Crystal  System  Method  Remark  Result
hydroxylated α-cristobalite SiO₂(101) (single silanols, 4.9 OH/nm²)  band of the Mo-O stretch of O bonded to Mo and Si (mixed with the Si-O stretch of O bonded to Mo and Si; one mode per cell) at the reacting site before the step O-MoCl4* + H2O → O-MoCl3(OH)* + HCl (earlier: MoCl5 binds at O-H and loses Cl as HCl), in-plane cell area of 1.6 nm²  rev-vdW-DF2  -  mean internuclear distance r of the bonds taking part in the stretch 1.803 Å
otherwise H-covered Si(001)-2×1  band of the antisymmetric Si-H stretch of SiH2 bonded to Cl and Ge (one mode per cell) at the reacting site after the step SiH2Cl2(g) → SiH2Cl* + Cl* (at the two atoms of one dimer (bare Si and bare Ge)), 2.4 nm² cell  rev-vdW-DF2  the product may have lower forms  mean internuclear distance r of the bonds taking part in the stretch 1.496 Å
aminated monoclinic HfO2(001), with 3.8 bridging NH2 and 3.8 bridging OH per nm²  band of the antisymmetric Hf-O stretch of OH bonded to two Hf (mixed with the skeletal bend at Hf bonded to N and six O; 4 modes per cell), 1.1 nm² cell  DFT (PBEsol)  -  mean internuclear distance r of the bonds taking part in the stretch 2.147 Å
otherwise hydrogen-terminated Ge(110) surface  band of the Si-Si stretch of SiH3 bonded to Si (mixed with the Ge-Si stretch of SiH2 bonded to Ge and Si; one mode per cell) at the reacting site after the step Si2H6(g) → Si2H5* + H* (at two bonded surface atoms (bare Ge and bare Ge)), in-plane cell area of 1.4 nm²  r2SCAN+rVV10  the product may have lower forms  mean internuclear distance r of the bonds taking part in the stretch 2.338 Å; Cartesian IFC between the bonded atoms in the bond direction 9.5 eV/Å²; relative contribution of the named vibration to the band 64 %
hydroxylated α-Al2O3(0001), with 15.3 bridging OH per nm²  band of the O-C stretch of CH3 bonded to O (the lower in wavenumber of 2 such; 2 modes per cell) at the reacting site after the step O-H* + Hf(OMe)4 → O-Hf(OMe)3* + MeOH, 1.4 nm² cell  DFT (PBEsol)  the product may have lower forms  mean internuclear distance r of the bonds taking part in the stretch 1.402 Å
NH₂/NH-terminated β-Si₃N₄(0001) (6.0 NH₂ nm⁻², 6.0 NH nm⁻²)  band of the antisymmetric N-H stretch of weakly hydrogen-bonded NH2 bonded to Si (the higher in wavenumber of 2 such; one mode per cell) at the reacting site after the step Mo(CO)6 → Mo(CO)5* + CO, in-plane cell area of 1.5 nm²  r2SCAN+rVV10  the product may have lower forms  mean internuclear distance r of the bonds taking part in the stretch 1.009 Å; Cartesian IFC between the bonded atoms in the bond direction 42.8 eV/Å²; hydrogen-bond length from H to N or O 2.35 Å
clean Si0.25Ge0.75(001)-2×1  band of the antisymmetric Si-Cl stretch of Cl bonded to Si (one mode per cell) at the reacting site after the step SiH2Cl2(g) → SiHCl2* + H* (at the two atoms of one dimer (bare Si and bare Si)), in-plane cell area of 2.5 nm²  rev-vdW-DF2  the product may have lower forms  mean internuclear distance r of the bonds taking part in the stretch 2.076 Å